Calculated properties

HSEsol gives cubic Bi1 Nb6 Sb1 [Pm-3] (remark: doubtful: it includes the strain energy of another functional's geometry) a mixing energy relative to Nb3Sb and Nb3Bi in the Pm-3n structure of 3.345 meV per atom.